DFT results

formula, symmetry, system, method, remark, result
(11-20)-oriented GdEuO2 surface, "R3m, No. 160", film 5.7 angstroms in thickness, GGA-PBE, -, nearest-neighbor distance averaged over all atoms 2.207 angstrom; slab thickness between the outermost nuclei 3.816 angstrom; minimum interatomic distance 2.129 angstrom
CeFeCoGe2, I-4m2, "(100) surface, 4.0 Å film", GGA-PBEsol, doubtful, nearest-neighbor distance averaged over all atoms 2.268 angstrom; slab thickness between the outermost nuclei 3.050 angstrom; minimum interatomic distance 2.196 angstrom
(001)-oriented ε-iron monosilicide surface, "P213, No. 198", film 4.4 angstroms in thickness, GGA-PBEsol, doubtful, nearest-neighbor distance averaged over all atoms 2.297 angstrom; slab thickness between the outermost nuclei 2.922 angstrom; minimum interatomic distance 2.283 angstrom
(10-11)-oriented trigonal tellurium surface, -, film 9.5 angstroms in thickness, GGA-PBE, -, nearest-neighbor distance averaged over all atoms 2.874 angstrom; slab thickness between the outermost nuclei 6.227 angstrom; minimum interatomic distance 2.850 angstrom
(11-20)-oriented carborundum surface, "R3m, No. 160", film 7.7 angstroms in thickness, GGA-PBEsol, -, nearest-neighbor distance averaged over all atoms 1.750 angstrom; slab thickness between the outermost nuclei 6.405 angstrom; minimum interatomic distance 1.359 angstrom
Li3Ga2AlO6, C2/m, "(010) surface, 4.3 Å film", GGA-PBEsol, -, nearest-neighbor distance averaged over all atoms 1.885 angstrom; slab thickness between the outermost nuclei 2.792 angstrom; minimum interatomic distance 1.810 angstrom
(110)-oriented ScYN2 surface, "P4/mmm, No. 123", film 4.7 angstroms in thickness, GGA-PBE, -, nearest-neighbor distance averaged over all atoms 2.195 angstrom; slab thickness between the outermost nuclei 2.442 angstrom; minimum interatomic distance 2.058 angstrom
(010)-oriented AlBNP surface, "Cm, No. 8", film 7.7 angstroms in thickness, GGA-PBEsol, -, nearest-neighbor distance averaged over all atoms 1.737 angstrom; slab thickness between the outermost nuclei 7.283 angstrom; minimum interatomic distance 1.421 angstrom
ordered CoGa0.5Al0.5, -, "(110) slab, approximately 8 Å thick, with Sn on the outermost Al sites", GGA-PBEsol, -, nearest-neighbor distance averaged over all atoms 2.431 angstrom; vertical height h between the lowest and highest atoms 6.904 angstrom; distance from a substituted site to the nearest host atom in the film 2.527 angstrom
(010)-oriented CrFeTe2 surface, "Imm2, No. 44", film 17.1 angstroms in thickness, GGA-PBE, -, nearest-neighbor distance averaged over all atoms 2.634 angstrom; slab thickness between the outermost nuclei 17.08 angstrom; minimum interatomic distance 2.382 angstrom
vanadium(IV) selenide, "P-3m1, No. 164", "2D slab, 3 monolayers", PBE+D3(BJ), not the ground state, nearest-neighbor distance averaged over all atoms 2.469 angstrom; vertical height h between the lowest and highest atoms 15.17 angstrom; average interlayer spacing 5.998 angstrom
(0001)-oriented hexagonal close-packed nickel surface, -, film 8.2 angstroms in thickness, GGA-PBE, -, nearest-neighbor distance averaged over all atoms 2.472 angstrom; slab thickness between the outermost nuclei 6.073 angstrom; minimum interatomic distance 2.472 angstrom
ZnSnAsSb, R3m, "(11-20) surface, 6.4 Å film", GGA-PBEsol, -, nearest-neighbor distance averaged over all atoms 2.547 angstrom; slab thickness between the outermost nuclei 4.935 angstrom; minimum interatomic distance 2.417 angstrom
wurtzite BeTe, P63mc, "(11-20) surface, 4.0 Å film", GGA-PBE, -, nearest-neighbor distance averaged over all atoms 2.360 angstrom; slab thickness between the outermost nuclei 2.275 angstrom; minimum interatomic distance 2.360 angstrom
ordered Sc2Se1.5Te1.5, "P2/m, No. 10", "2D slab, 2 monolayers", PBE+D3(BJ), -, nearest-neighbor distance averaged over all atoms 2.706 angstrom; vertical height h between the lowest and highest atoms 16.42 angstrom; average interlayer spacing 9.630 angstrom
(11-20)-oriented WC-type molybdenum mononitride surface, "P-6m2, No. 187", film 8.6 angstroms in thickness, GGA-PBE, -, nearest-neighbor distance averaged over all atoms 2.124 angstrom; slab thickness between the outermost nuclei 7.064 angstrom; minimum interatomic distance 2.084 angstrom
molybdenum, -, "(111) slab, approximately 10 Å thick, with W on the outermost Mo sites", GGA-PBEsol, -, nearest-neighbor distance averaged over all atoms 2.566 angstrom; vertical height h between the lowest and highest atoms 8.475 angstrom; distance from a substituted site to the nearest host atom in the film 2.449 angstrom
CdO, Fm-3m, "(001) surface, 16.7 Å film", GGA-PBE, -, nearest-neighbor distance averaged over all atoms 2.386 angstrom; slab thickness between the outermost nuclei 14.36 angstrom; minimum interatomic distance 2.379 angstrom
LiP5, Pna21, "(100) surface, 10.5 Å film", GGA-PBE, -, nearest-neighbor distance averaged over all atoms 2.273 angstrom; slab thickness between the outermost nuclei 9.177 angstrom; minimum interatomic distance 2.196 angstrom
CdZn4Se5, I-4m2, "(100) surface, 4.1 Å film", GGA-PBE, -, nearest-neighbor distance averaged over all atoms 2.422 angstrom; slab thickness between the outermost nuclei 2.598 angstrom; minimum interatomic distance 2.396 angstrom
(110)-oriented Li2AgSn surface, "F-43m, No. 216", film 4.7 angstroms in thickness, GGA-PBE, -, nearest-neighbor distance averaged over all atoms 2.736 angstrom; slab thickness between the outermost nuclei 2.483 angstrom; minimum interatomic distance 2.710 angstrom
ordered MoS0.25Se1.75, "Cm, No. 8", "2D slab, 1L", r²SCAN+D3(BJ), -, nearest-neighbor distance averaged over all atoms 2.484 angstrom; vertical height h between the lowest and highest atoms 3.363 angstrom; a-axis lattice constant 6.573 angstrom
In3Ga2AlP6, C2, "(100) surface, 12.0 Å film", GGA-PBEsol, -, nearest-neighbor distance averaged over all atoms 2.395 angstrom; slab thickness between the outermost nuclei 10.62 angstrom; minimum interatomic distance 2.325 angstrom
HfTiO4, I41/amd, "(110) surface, 4.8 Å film", GGA-PBEsol, -, nearest-neighbor distance averaged over all atoms 1.875 angstrom; slab thickness between the outermost nuclei 4.386 angstrom; minimum interatomic distance 1.825 angstrom